Calculated properties

Crystal & Space group & Functional & Remark & Enthalpy of mixing ΔH_mix from the Cmmm end members Pb2Sn2SeTe3 and Pb2Sn2SeS3 [meV/atom] \\
\hline
Pb4Sn4Se2Te5S & No. 12 & vdW-DF2 & doubtful: it includes the strain energy of another functional's geometry & 8.340 \\
Pb4Sn4Se2TeS5 & No. 71 & LDA & doubtful: it includes the strain energy of another functional's geometry & 24.02 \\
Pb4Sn4Se2Te3S3 & No. 12 & CAM-B3LYP & doubtful: the cell and its end members may not have kept one structure & 21.71 \\